crystal  method  remark  ΔE of reaction with adsorbates at infinite separation [eV]
the reaction CH3C* → CH3* + C* on Si-terminated PtSi(011) (axes b < a < c)  rev-vdW-DF2  not checked against measurements; the surface itself rearranges  0.38
Al(CH3)F2* dissociation to Al(CH3)F* + F* at the (110) surface of molybdenum  RPBE//rev-vdW-DF2  this method puts whole depositions too far uphill  0.53
scission of surface-bound W(CO)5 into surface-bound W(CO)4 and CO on W(110)  rev-vdW-DF2  this method puts whole depositions too far uphill  -0.05
the reaction Ti(NH3)Br2* → Ti(HBr)(NH2)Br* on N/Ti-terminated TiN(100)  RPBE//rev-vdW-DF2  this method puts whole depositions too far uphill  1.45